DFT results

Compound  Space group  Functional  Result
TiCo<sub>2</sub>Zn  #123  r²SCAN  real part ε<sub>1</sub> of the complex permittivity for 633 nm light 6.5; absorptive part ε<sub>2</sub> of the complex permittivity for 633 nm light 31
TiCoRhCu  #47  r²SCAN  Cu 3d orbital occupancy per atom 9.6; barycentre of the filled part of the Cu 3d band referenced to the Fermi energy -3.54 eV
Ti2Se3  C2/c  r²SCAN  Ti–Se nearest-neighbor distance 2.52 angstrom
CuV<sub>2</sub>Se<sub>4</sub>  #6  r²SCAN  average partial charge on copper by Bader partitioning 0.45 e; average partial charge on vanadium by Bader partitioning 1.39 e; average partial charge on selenium by Bader partitioning -0.81 e
CaFeF<sub>4</sub>  #15  r2SCAN+U  mean Fe spin magnetic moment including the spin polarization it induces 4 μ_B
Sc4MgAgIn2  R-3m  r²SCAN  reflectivity (450 nm) 46 %; reflectivity (550 nm) 51 %; reflectivity (633 nm) 54 %; reflectivity (650 nm) 54 %
Mg<sub>2</sub>Ir<sub>5</sub>GaSi<sub>2</sub>  #127  r²SCAN  ρλ along the worst axis 39.8 ×10⁻¹⁶ Ω m²
Ni2PdSi2  P4/mbm  r²SCAN  bulk modulus B<sub>0</sub> 203 GPa
TiPt<sub>4</sub>Zn<sub>3</sub>  #51  r²SCAN  unscreened Drude plasma energy 4.08 eV; lowest unscreened intraband plasma energy over electric-field directions 3.52 eV; lowest plasmon energy 13.29 eV; opaque-surface solar absorptance α<sub>sol</sub> 41 %; T<sub>lum</sub> (film thickness 10 nm) 21 %; width of the hyperbolic region 0.00 eV
Zr<sub>4</sub>Mo<sub>2</sub>C<sub>3</sub>P<sub>3</sub>  #15  r²SCAN  enthalpy of formation -0.95 eV atom⁻¹
InIr<sub>4</sub>Te<sub>8</sub>  #216  r2SCAN+rVV10  λ<sub>dip</sub> (reflectance) 570 nm; reflectivity at the bottom of the spectral dip 36 %
Sc<sub>3</sub>Cu<sub>3</sub>Ga<sub>8</sub>  #71  r²SCAN  CIELAB lightness 81; CIE 1976 a* coordinate -1; yellowness (b*) 1; C* 1
ZnNiTiO<sub>4</sub>  #74  r2SCAN+U  average volume per atom 10.6 Å3/atom
Ca<sub>3</sub>Ce<sub>2</sub>HfP<sub>6</sub>  #12  r2SCAN + SOC  magnitude of the valence-band spin splitting 0.00 meV; VB spin-splitting coefficient α 0.00 eV Å; spin-splitting energy ΔE (CB) 0.00 meV; conduction-band spin-splitting coefficient α 0.00 eV Å
LaTiIr  #129  r²SCAN  CIELAB lightness 73; CIE 1976 a* coordinate 1; yellowness (b*) -2; C* 3
C<sub>12</sub>H<sub>8</sub>O<sub>4</sub>  #2  r2SCAN+rVV10 shifted to the HSE06 gap  photon energy at which the direct absorption coefficient reaches 1 μm⁻¹ 3.23 eV; computed absorption edge offset above E<sub>g</sub> 0.33 eV; photon energy at which the direct absorption coefficient reaches 10 μm⁻¹ 3.28 eV; direct contribution to the absorption coefficient at 589 nm 0.00 per μm; ideal solar cell efficiency for a 0.5 μm thick absorber with direct absorption only 1.8 %